bare Co(0001) substrate, ordered monolayer of the phosphonic acid C2H7O3P (R-PO(OH)2 → RPO3H* + ½ H2, R = ethyl), grafting density 3.17 molecules/nm², 1 per simulation cell / rev-vdW-DF2 (remark: not checked against measurements; uncertain by about 0.2 μB) / change in the ferromagnetic slab's spin moment on coating 0.0 μB per molecule